{"formula": "InKS2", "sg": "R-3m, no. 166", "case": "neutral indium-on-potassium antisite defect, 28-atom cell", "xc": "DFT-PBE", "calculated max. energy gap near E_F [eV]": 1.534, "calculated electronic gap between occupied and empty levels [eV]": 1.534}
{"formula": "Zn12SeSTe10", "sg": "P1, no. 1", "xc": "MACE-MPA-0 (machine-learned potential)", "formation energy from the elements [eV/atom]": -0.53}
{"formula": "chalcopyrite BeSiAs2", "case": "(110) slab, 15.1 Å film", "xc": "MACE-MPA-0 (machine-learned potential)", "surface formation energy [J m-2]": 0.82}
{"formula": "AuKF4", "sg": "I4/mcm, no. 140", "case": "neutral native fluorine interstitial, 24-atom cell, from the pure elements", "xc": "optB88-vdW", "remark": "doubtful: it includes the strain energy of another functional's geometry", "formation energy E_f [eV]": 0.09}
{"formula": "Mg3Cd", "case": "(111) film, about 8 Å thick, with Ag for the outermost Cd", "xc": "revPBE", "WF [eV]": 3.35}
{"formula": "kyawthuite (BiSbO4)", "case": "neutral bismuth-on-antimony antisite defect, 36-atom cell, from the pure elements", "xc": "PBE+D3", "remark": "doubtful: it includes the strain energy of another functional's geometry", "formation energy E_f [eV]": 2.32}
{"formula": "Pb3Cd2S3Te2", "sg": "R3m", "xc": "DFT-PBEsol", "average volume per atom [Å3/atom]": 26.1}
{"formula": "BiSb3Te3Se3", "case": "two-dimensional (2D) nanosheet", "xc": "DFT-r2SCAN", "remark": "doubtful: it includes the strain energy of another functional's geometry", "formation energy from the elements [eV/atom]": -0.21}
{"formula": "ordered CdS0.25Te0.75", "sg": "Pmm2, no. 25", "xc": "DFT (LDA)", "m_e* [m0]": 0.05}
{"formula": "GeTi3O8", "sg": "C2/m, no. 12", "case": "neutral missing germanium atom, 48-atom cell, from the pure elements", "xc": "SevenNet-l3i5 (machine-learned potential)", "formation energy E_f [eV]": 9.22}
{"formula": "ordered GaAs0.4Sb0.6", "sg": "Imm2, no. 44", "case": "(100) slab, 4.2 Å film", "xc": "HSEsol", "calculated band gap [eV]": 1.73}
{"formula": "PaSO", "sg": "F-43m, no. 216", "case": "(110) slab, 6.3 Å film", "xc": "DFT-r2SCAN", "density of states within about 0.2 eV of the Fermi energy [states/eV per atom]": 2.056}